Simulation summary

r²SCAN gives ordered Sn0.875Ge0.125 in Cm a minimum first-shell distance around Ge of 2.693 Å and a longest center-to-vertex distance in the Ge coordination polyhedron of 2.728 Å.